1T-chromium ditelluride, 2D slab, 1-layer / HSE06 hybrid DFT (remark: doubtful: this k-mesh is coarse for a metal) / work function φ: 5.94 eV
MoAlB MAB phase (001), t_film = 7.7 Å / DFT (PBEsol) (remark: doubtful: the k-mesh, or the interpolation on it, may be too coarse) / work function φ: 4.44 eV
rock-salt NbC (Fm-3m), (001) surface, 6.7 Å film / r2SCAN meta-GGA / DOS near EF (about ±0.2 eV): 0.369 states/eV per atom
MnCoPdNi (110) (Pmm2), t_film = 8.5 Å / MACE-MPA-0 (machine-learned potential) / specific surface energy: 1.54 J/m²
IrCo₂Ni (P3m1), Fe on the Ni site (Fe_Ni) (next to 6 Co and 6 Ni), Fe doping level: 25% / DFT (PBEsol) (remark: doubtful) / DOS near EF (about ±0.4 eV): 1.297 states/eV per atom / spin polarization ratio near the Fermi energy: -22.14 % / cell spin magnetic moment: 18.04 Bohr magnetons
HfSSe (C2/m), 2D slab, 2 monolayers / DFT (PBE) / valence band maximum below the vacuum level: 5.87 eV
SnPb₃Se₂Te₂ (I4/mmm) / DFT-LDA (remark: doubtful: the cell and its end members may not have kept one structure) / mixing enthalpy with respect to P4/mmm Pb₂SeTe and P4/mmm Sn₂SeTe: -2.777 meV atom⁻¹
Ir₂NiSi₆ (C2/m), neutral vacancy on the Ni sublattice (V_Ni), 36-atom supercell / DFT (PBEsol) / average outward relaxation of the first-neighbor shell around the defect: -0.047 Å / greatest distance moved by any host atom: 0.072 Å
MgZnF₄ (Cmmm) / LDA+U / hole effective mass (harmonic mean over directions): 3.140 mₑ
Cs₂Te₅ (Cmcm), Ba on the Cs site (Ba_Cs) (site 2 of 2), Ba doping level: 25% / DFT (PBEsol) / cell length a: 9.199 Å / lattice parameter b: 12.01 Å / unit-cell parameter c: 9.721 Å / average of the 10 shortest interatomic distances from the doping site: 3.735 Å / lattice volume change on a per-atom basis: -4.998 %
Zr₄TiN₅ (R-3m) / MACE-MPA-0 (machine-learned potential) / heat of formation: -1.72 eV atom⁻¹
Hf₂ZrCN₂ (P3m1), Bi on the Hf site (Bi_Hf) (next to 3 C and 3 N), sublattice concentration 1/8 / r2SCAN meta-GGA / DOS near EF (about ±0.4 eV): 0.247 states/eV per atom
Si₃C (P-4m2) / LAK / DOS near EF (about ±0.4 eV): 0.048 states/eV per atom
CuAu-ordered Ga₂AsP / DFT (PBE) / bulk modulus B0: 68 GPa
Ag₄WO₄ (110) (I4/mmm), t_film = 9.9 Å / HSE06@PBE / valence band maximum below the vacuum level: 5.10 eV
Ge₃SSeTe (P3m1) / DFT (PBEsol) / cell length a: 3.952 Å / unit-cell parameter c: 9.997 Å
CuPt-ordered In₂PAs (11-20), t_film = 4.2 Å / PW91 (remark: doubtful: it includes the strain energy of another functional's geometry) / specific surface energy: 0.41 J/m²
sodium sulphide (110) (Fm-3m), t_film = 6.8 Å / HSE06@PBE / calculated minimum direct band gap: 3.247 eV
K₄PbI₆ (Pbam) / DFT (PBE) / cell volume per atom: 44.1 Å3/atom
MnP-type NiSi (Pnma), (001) surface, 5.6 Å film / DFT (PBE) / work function φ: 4.29 eV; vs experiment: NiSi (Pnma): work function 4.82 eV
dhcp copper, neutral vacancy (V_Cu) (site 1 of 2), 36-atom supercell / DFT-LDA / DOS near EF (about ±0.4 eV): 0.280 states/eV per atom
InGaSSe (P63mc), sheet, 1 layer / DFT-LDA / cleavage energy Ecl: 0.16 J/m²
Sn₈Se₅S₃ (Cm) / DFT (PBE) (remark: doubtful: it includes the strain energy of another functional's geometry) / heat of formation: -0.44 eV atom⁻¹
InGaAl2O6 (Cm) / DFT (PBE) / cell length a: 12.49 Å / lattice parameter b: 3.095 Å / unit-cell parameter c: 5.943 Å
Cd₄S₃Se (P3m1), In on the Cd site (In_Cd) (site 2 of 4), In doping level: 25% / r2SCAN meta-GGA / cell length a: 4.322 Å / unit-cell parameter c: 13.55 Å / average of the 4 shortest interatomic distances from the doping site: 2.606 Å / lattice volume change on a per-atom basis: 4.119 %
Ba₂P (10-11) (R-3m), t_film = 15.6 Å / WC / DOS near EF (about ±0.2 eV): 0.502 states/eV per atom
TaSi2C3 (P3m1), Al substituting for Ta, 1 in 4 / DFT (PBEsol) / cell length a: 3.147 Å / unit-cell parameter c: 7.981 Å / average of the 4 shortest interatomic distances from the doping site: 2.009 Å / lattice volume change on a per-atom basis: -1.471 %
CdSb₄ (001) (P2₁/c), t_film = 13.6 Å / DFT (PBE) (remark: doubtful: the gap is so narrow that the bands may be crossed or inverted) / calculated minimum direct band gap: 0.074 eV
silver chloride (10-10) (P6₃mc), t_film = 7.3 Å / DFT (PBEsol) / specific surface energy: 0.07 J/m²
Ta2NbC3 (P-3m1) / DFT (PBEsol) / cell length a: 3.142 Å / unit-cell parameter c: 7.704 Å
LaYP₂O₈ (I-4m2), neutral vacancy on the O sublattice (V_O) (site 1 of 2), supercell size: 36 atoms, reference: pure elements / r2SCAN meta-GGA / formation energy: 5.30 eV
MoSSe (P-6m2), neutral vacancy on the Mo sublattice (V_Mo) (next to 6 S), supercell size: 24 atoms, reference: pure elements / PET-OMat-S+D3(BJ) (machine-learned potential) / formation energy: 6.50 eV